Formula & Space group & System & Method & Result \\
\hline
Mn-Co-Al compound MnCoAl₂ & - & slab model of the (110) surface, ca. 8 Å thick, outermost aluminum exchanged for gallium & r2SCAN & DOS within ~0.2 eV of EF 0.457 states/eV per atom; DOS spin polarization near EF -43.90 %; largest local spin magnetic moment μ_spin 3.509 Bohr magnetons \\
CoCu & C2/m & (100) surface, 16.2 Å film & vdW-DF-cx & work function Φ 4.8 eV \\
Co-Ag-Sn compound CoAgSn₂ & Pmn2₁ & (010)-oriented surface, 13.8 Å thick & PBE & DOS within ~0.2 eV of EF 0.677 states/eV per atom \\
LaAg2 & Fd-3m & - & PET-OMAD-S (machine-learned potential) & longitudinal sound speed in the polycrystalline material 3.187 km s⁻¹; polycrystalline transverse sound velocity 1.277 km s⁻¹; elastic-constant Debye temperature TD 153.2 K \\